DFT results

bare C54-TiSi2(001), surface Si atom (bonded to 2 Si and 4 Ti, and to C of the adsorbate; 0.1 Å above the adsorbate-free surface's top heavy atom) beside intact adsorbed CF3, coverage 0.64 per nm² | RPBE ΔSCF on r2SCAN+rVV10 geometries (remark: its lab check passed, but had no case like this; the thin slab distorts; the surface is metastable, as it has a lower form) | Si 2p3/2 core-level binding energy (CLBE, Fermi-level reference, aligned to one measured peak) 99.54 eV | ΔEB(Si 2p3/2) relative to the substrate line 0.47 eV
4H-SiC [P63mc], Cl on C's site next to P on Si's site, 4H polytype, charge -1, spin 1/2, on the hexagonal site of C and the quasi-cubic site of Si, about C1 symmetry, nucleus: Si with 4 C at 1.88 to 1.90 Å, 2.67 Å from the atom with the most spin | HSE06 (remark: the isotropic part lacks core polarization) | ²⁹Si isotropic hyperfine coupling constant -2.78 MHz | ²⁹Si anisotropic HFCC A_aniso (A∥ = A_iso + 2A_aniso) -1.93 MHz